{"compound": "NiPd3", "space_group": "Cmmm, no. 65", "method": "HSE06", "DOS within ~0.2 eV of EF [states/eV per atom]": 0.401, "electron spin polarization in an energy window around EF [%]": -47.11, "Voigt–Reuss–Hill shear modulus [GPa]": 68.78, "E_VRH [GPa]": 181.4, "maximum local spin moment [μB]": 1.430, "Hill-averaged Poisson ratio": 0.318}
{"compound": "Pd3In", "space_group": "Pm-3m, no. 221", "method": "GGA-PBEsol", "DOS within ~0.2 eV of EF [states/eV per atom]": 0.826, "mean magnitude of the group velocity on the Fermi surface [10⁵ m/s]": 3.512, "Voigt–Reuss–Hill shear modulus [GPa]": 48.66, "E_VRH [GPa]": 133.5, "elastic stiffness constant C11 [GPa]": 205.4, "elastic stiffness constant C12 [GPa]": 156.8}
{"compound": "MgScSi6", "space_group": "P4/mmm", "method": "HSE06", "DOS within ~0.2 eV of EF [states/eV per atom]": 0.292}
{"compound": "MgHf4Co5", "space_group": "P4/mmm, no. 123", "method": "GGA-PBEsol", "DOS within ~0.2 eV of EF [states/eV per atom]": 0.961}
{"compound": "YTaGe", "space_group": "I4/mmm, no. 139", "system": "constrained to the YZrGe lattice", "method": "MS2", "DOS within ~0.2 eV of EF [states/eV per atom]": 0.979}
{"compound": "PdAuSb2", "space_group": "P-3m1, no. 164", "system": "at 2 GPa", "method": "GGA-PBEsol", "DOS within ~0.2 eV of EF [states/eV per atom]": 0.411, "mean magnitude of the group velocity on the Fermi surface [10⁵ m/s]": 7.667}
{"compound": "Mo3Co2Ni", "space_group": "P-6m2, no. 187", "method": "PBEsol+SOC", "DOS within ~0.2 eV of EF [states/eV per atom]": 1.065, "maximum local spin moment [μB]": 0.573, "magnitude of the largest atomic orbital magnetic moment [μB]": 0.045}
{"compound": "W2Ta3Ni", "space_group": "P4/mmm, no. 123", "method": "MN15-L", "DOS within ~0.2 eV of EF [states/eV per atom]": 0.892}
{"compound": "AuRh7", "space_group": "Fm-3m", "method": "GGA-PBEsol", "DOS within ~0.2 eV of EF [states/eV per atom]": 1.618, "Voigt–Reuss–Hill shear modulus [GPa]": 136.6, "E_VRH [GPa]": 351.7, "elastic stiffness constant C11 [GPa]": 410.4, "elastic stiffness constant C12 [GPa]": 209.1, "elastic stiffness constant C44 [GPa]": 167.5}
{"compound": "PtPd4Zn5", "space_group": "P4/mmm, no. 123", "method": "r²SCAN", "DOS within ~0.2 eV of EF [states/eV per atom]": 0.308}
{"compound": "Na2IrF6 (sodium hexafluoroiridate(IV))", "space_group": "P-31m, no. 162", "method": "GGA-PBEsol", "DOS within ~0.2 eV of EF [states/eV per atom]": 0.838, "electron spin polarization in an energy window around EF [%]": -98.04, "maximum local spin moment [μB]": 0.553}
{"compound": "Ti5Mg2", "space_group": "C2/m", "system": "+0.75% uniaxial strain along [010]", "method": "WC", "DOS within ~0.2 eV of EF [states/eV per atom]": 1.347}